Simulation summary

* α-cristobalite SiO2 (101) with silanol number αOH = 4.9 nm⁻² (single silanols), O atom (in C4H10AlO4; bonded to 2 O) of the adsorbed product of the step O-AlMe(OiPr)* + O3 → O-Al(OiPr)(CH2-OOOH)* (earlier: AlMe2(OiPr) monomer binds at O-H and loses Me as CH4), θ = 0.61 nm⁻²: r²SCAN on r²SCAN+rVV10 geometries (remark: the product may have lower forms; less sure, as electrons probably drifted into a level that the hole pulls down) Bader charge of O with the core hole (hole charge included) 0.05 e, core-hole-induced increase in the adsorbate's Bader electron count (overestimates CT) 0.16